First-principles data

formula & symmetry & system & method & remark & hole effective mass (harmonic mean over directions) [m_e] \\
\hline
Li$_2$CuPS$_4$ & I$\bar{4}$2m & - & r2SCAN meta-GGA & - & 1.999 \\
Al3PAsSb & P3m1 & - & DFT (PBEsol) & - & 0.271 \\
Mg$_2$HgZnSe$_3$S & Cm & - & r2SCAN meta-GGA & - & 0.386 \\
C$_2$H$_8$ClNOGe & P$\bar{1}$ & at a pressure of 4.5 GPa & rVV10 & - & 1.981 \\
CsGaCdCl6 & P312 & - & DFT (PBEsol) & doubtful & 3.249 \\
NbSbO$_5$ & P4/nmm & - & DFT (PBEsol) & - & 2.607 \\
GeSb$_4$S$_7$ & P$\bar{3}$m1 & +1.5% biaxial strain in (0001), no Poisson relaxation & EV93 & - & 0.561 \\
C$_{15}$H$_{15}$N$_3$O$_2$ & P$\bar{1}$ & at a pressure of 2 GPa & vdW-DF-C09 & - & 2.377 \\
In$_2$CN$_2$O$_2$ & P6$_3$/mmc & - & r2SCAN meta-GGA & doubtful & 1.399 \\
CI$_3$F & Pnma & constrained to the CBr$_3$F lattice & r2SCAN+D3(BJ)+SOC & - & 0.579 \\
ICl3 & P-1 & - & rev-vdW-DF2 & - & 2.075 \\
MgLu2SiSe6 & R-3 & - & vdW-DF-cx & - & 0.198 \\
C$_6$H$_4$F$_4$Br$_2$As$_2$ & P$\bar{1}$ & - & r2SCAN+D3(BJ) & - & 2.187 \\
MgMnCl$_6$ & P312 & - & TASK & doubtful & 3.540 \\
TlCdCrCl6 & P312 & - & DFT (PBEsol) & doubtful & 3.233 \\
Sr$_2$CaSn$_3$O$_9$ & Pm & - & r2SCAN meta-GGA & - & 2.202 \\
Ga3N2P & R32 & - & r2SCAN+rVV10 & - & 2.078 \\
C2H8Cl2N4Se2Zn & P-1 & - & r2SCAN+D3(BJ) & doubtful & 4.372 \\
CsAgZnSe2 & Cmme & on the lattice of CsAuZnSe2 & r2SCAN+D4 & - & 0.755 \\
Ag3ZrF7 & R3m & - & DFT-LDA & doubtful & 3.893 \\
Mg$_6$TiO$_8$ & Fm$\bar{3}$m & - & r2SCAN meta-GGA & - & 1.991 \\
SrCuSBr & P4/nmm & - & DFT (PBEsol) & doubtful: the gap is so narrow that the bands may be inverted & 0.966 \\
Al$_4$Se$_4$BrClI$_2$ & P1 & - & r2SCAN+D3(BJ) & doubtful & 0.720 \\
Ag$_4$SiGeS$_6$ & Cm & at a pressure of 8 GPa & r2SCAN meta-GGA & - & 0.905 \\